Computed values

According to r²SCAN+rVV10, the etch step (*NH)SiF2(CH3) + HF(g) → *NH2 + SiF3(CH3)(g) (HF breaking the last Si-N back bond) on low-cristobalite SiO₂(101) carrying 4.9 single silanol (≡Si–OH) sites per nm² (1.63 nm² cell) (remark: this method missed its lab check on barriers) has an activation barrier (from the adsorbed state) of 0.47 eV, a transition-state energy (relative to the separated reactants) of -0.03 eV, a reverse barrier (from the adsorbed products) of 0.99 eV and an overall barrier (largest rise from any state to a later one, desorption included) of 0.49 eV.